Computed values

DFT-PBEsol predicts that a S-on-Te substitution in palladium ditelluride (PdTe2) (space group No. 205) (1 in 16) (remark: doubtful: it includes the strain energy of another functional's geometry) has a substitutional energy of 0.5 eV.

HISS predicts that an atomically thin sheet of Li2ReBr6 (space group No. 162) (2 layers) (remark: not the ground state) has a magnetic moment per atom of 0.3 μB/atom.

PET-OMAD-S (machine-learned potential) predicts that ordered PbSnS1.5Te0.5 (space group No. 2) has a K_0 of 51 GPa.

MACE-MPA-0 (machine-learned potential) predicts that a Hg-on-Cd substitution in BaPt2Cd4 (space group No. 136) (1 in 16) has a substitutional energy of 0.2 eV.

MACE-MPA-0 (machine-learned potential) gives Ca2Cu3Zn (space group No. 194) (remark: without LO-TO splitting) a maximum zone-center phonon frequency (no LO-TO splitting) of 190 cm⁻¹.

DFT-PBEsol gives LaY5P6 (space group No. 12) a mean density of states in a window of roughly ±0.4 eV centred on E_F of 0.140 states/eV per atom.

DFT-PBEsol predicts that a neutral La-on-Fe antisite defect in La2Ru3Fe (space group No. 166) (24-atom cell) has an average outward relaxation of the first-neighbor shell around the defect of 0.113 Å and a maximum host-atom displacement of 0.116 Å.

DFT-HSE06 predicts that a neutral P monovacancy (site 2 of 2) in Ga7P6As (space group No. 146) (28-atom cell) (remark: doubtful: a missing or small moment may come from starting with too little spin, or none) has a theoretical electronic gap between occupied and empty levels of 0.000 eV.

DFT-HSE06 predicts that the (100) face of orthorhombic barium germanate (4.6 Å film) has an EA of 1.4 eV.

DFT (LDA) gives a neutral Zn monovacancy (5-fold site) in ordered BaMg0.5Zn1.5Ga2 (space group No. 115) (30-atom cell, from the pure elements) (remark: doubtful: it includes the strain energy of another functional's geometry) a defect formation enthalpy ΔH_f of 1.2 eV.

HLE17 predicts that hafnium disulfide (HfS2) (space group No. 227) has a theoretical band gap of 1.1 eV. Measurements on HfS2 (P-3m1) find a band gap of 1.96 eV (indirect).

revTPSS gives Sn2PtS5Se (space group Cm) a hole conductivity effective mass (directional harmonic mean) of 1.204 mₑ.

HSE12s predicts that HfZrCSb (space group No. 164) has a theoretical band gap of 0.0 eV.

DFT-HSE06 predicts that Al substituting for Cd in MgCdZn2O4 (space group P2/m) (1 in 4) has a theoretical widest band gap in the vicinity of the Fermi level of 2.123 eV and a theoretical electronic gap between occupied and empty levels of 0.000 eV.

HSE06+D3(BJ) gives ordered WSe1.5Te0.5 (space group No. 10) (remark: doubtful: it includes the strain energy of another functional's geometry) a ΔE_f of -0.5 eV per atom.

DFT-PBEsol gives BaLaTe2 (space group No. 166) a K_0 of 45 GPa.

DFT-PBEsol predicts that the (001) face of YAP (yttrium orthoaluminate) (7.7 Å film) has a surface energy per unit area of 1.6 J m⁻².

rVV10 gives an atomically thin sheet of α-triniobium octabromide (1 layer) a mean density of states in a window of roughly ±0.2 eV centred on E_F of 0.508 states/eV per atom.

DFT-r2SCAN predicts that a neutral Al vacancy in ScInAl (space group P-6m2) (36-atom cell, from the pure elements) (remark: doubtful) has a defect formation enthalpy ΔH_f of 0.4 eV.

DFT-r2SCAN gives Se substituting for Te (site 1 of 2) in Y8CuAs3Te4 (space group R-3m) (1 in 8) a lattice parameter along the a axis of 8.390 Å, a c-axis length of 20.94 Å, an avg. dopant–NN distance (6 neighbors) of 3.047 Å and a ΔV/V (per-atom volumes) of -1.204 %.

optB88-vdW gives IrAgBi2O8 (space group No. 10) a mean density of states in a window of roughly ±0.4 eV centred on E_F of 0.451 states/eV per atom.

DFT-PBEsol predicts that Ba4La3YTe8 (space group No. 166) has a mean density of states in a window of roughly ±0.4 eV centred on E_F of 0.512 states/eV per atom.

DFT (LDA) gives the (100) face of NbCoGe (space group No. 62) (9.4 Å film) a mean density of states in a window of roughly ±0.2 eV centred on E_F of 0.601 states/eV per atom.

TASK predicts that ZrOTe (space group P4/nmm) has a theoretical band gap of 1.3 eV.

OFR2 gives TiNb2Al9 (space group No. 69) a mean density of states in a window of roughly ±0.4 eV centred on E_F of 0.286 states/eV per atom.

DFT-r2SCAN gives KRb4AuO2Te (space group No. 123) a C44 of 7.81 GPa, an enthalpy of mixing ΔH_mix from the P4/mmm end members K5AuO2Te and Rb5AuO2Te of 6.213 meV per atom, a Poisson's ratio (Voigt–Reuss–Hill average) of 0.299, an aggregate compressional wave velocity V_P of 2.987 km/s, an isotropic aggregate V_S of 1.601 km/s and an elastic Debye temperature θ_D of 165.7 K.

DFT-HSE06 gives a Li-on-Cu substitution in hexagonal delafossite YCuO2 (1 in 8) (remark: doubtful: it includes the strain energy of another functional's geometry) a substitutional energy of -1.8 eV.

DFT-HSE06 predicts that Zr3W3N4 (space group No. 5) (remark: doubtful: it includes the strain energy of another functional's geometry) has a ΔE_f of -0.8 eV per atom.

DFT-HSE06 gives Bi substituting for Ge in Na2GeHfSe4 (space group P2/m) (1 in 4) a theoretical widest band gap in the vicinity of the Fermi level of 1.043 eV and a theoretical electronic gap between occupied and empty levels of 0.000 eV.

DFT-r2SCAN predicts that La4YSc3O12 (space group No. 2) has a theoretical band gap of 4.6 eV.

DFT-PBEsol gives a neutral B interstitial in CsCl-type LaTl (space group Pm-3m) (32-atom cell, La-rich) a defect formation enthalpy ΔH_f of 1.3 eV.

DFT-PBEsol predicts that a neutral Hg-on-Mg antisite in MgHg2STe2 (space group Cm) (36-atom cell, from the pure elements) has a defect formation enthalpy ΔH_f of 1.6 eV.